RPBE//rev-vdW-DF2 run on Ir(cod)(a) → Ir(cyclo[CH2CH2CHCHCH2CHCHCH])(a) + H(a) on the Ir(100) facet, cod: 1,5-cyclooctadiene (remark: this method puts whole depositions too far uphill) finished: ΔE of reaction with adsorbates at infinite separation = 0.09 eV
r2SCAN+rVV10//rev-vdW-DF2 run on SiFCH3* → SiCH3* + F* on Si/Ti-terminated Ti5Si3(0001) (remark: not checked against measurements; run without spin, with rev-vdW-DF2's change with spin added; the program warned about an electronic state) finished: ΔE of reaction with adsorbates at infinite separation = -0.96 eV